Simulation summary

- Si-terminated bare CoSi₂(111) surface (outermost trilayer Si-Co-Si), surface Co atom (bonded to 7 Si, and to Cl of the adsorbate; 0.5 Å below the adsorbate-free surface's top heavy atom) beside reacted SiH2Cl2 (split into ClH2Si (on Co and Si) and Cl (on Co and Si)), coverage 0.91 per nm²: PBEsol ΔSCF on r2SCAN+rVV10 geometries (remark: its lab check passed, but had no case like this; other products may be lower) Co 2p3/2 binding energy shift relative to the substrate peak -0.28 eV
- bare Co(0001), surface Co atom (bonded to 9 Co, and to 2 C of the adsorbate; 0.1 Å above the adsorbate-free surface's top heavy atom; one of 2 alike) beside reacted MgCp2 (split into C5H5Mg (on Co) and C5H5 (on Co)), coverage 1.19 per nm²: PBEsol ΔSCF on r2SCAN+rVV10 geometries (remark: its lab check passed, but had no case like this; other products may be lower; about the mean of a spin-split line) Co 2p3/2 binding energy shift relative to the substrate peak -0.15 eV